formula, space group, system, observed, method, electron work function [eV]
Nb4CoSi, No. 124, "(101) facet, non-spin-polarized", -, GGA-PBEsol, 4.16
HfZr2O, No. 15, (33-1) facet, -, r²SCAN, 3.10
Zr4Cu3, No. 139, (100) facet, -, r²SCAN, 3.93
PrPt5, No. 191, (30-31) facet, -, r²SCAN, 4.42
AuGa, No. 62, (100) facet, -, RPBE, 4.26
Tl2BiTe3, No. 71, (010) facet, -, RPBE, 4.57
Zr6Sb2N, C2/m, (11-2) surface, -, r²SCAN, 4.11
Ta2S, Pbcm, (001) surface, -, r²SCAN, 4.53
RhPt, No. 166, (10-11) facet, -, r²SCAN, 5.17
C49-TiSi2, -, (101) facet, TiSi2 (Fddd): work function 3.95 eV, r²SCAN, 4.24
Zr4MnCu, No. 124, (110) facet, -, r²SCAN, 3.34
π-phase Mg3FeAl9Si5, -, "(10-10) facet, non-spin-polarized", -, r²SCAN, 3.87
Pb3Se4, R-3m, (01-15) surface, -, r2SCAN+rVV10, 4.53
NbOs, Pm-3m, (110) surface, -, r²SCAN, 4.30
Ta3Sb, Pm-3n, (221) surface, -, r2SCAN+rVV10, 3.97
BaPd3Cu2, No. 191, (11-21) facet, -, GGA-PBEsol, 3.92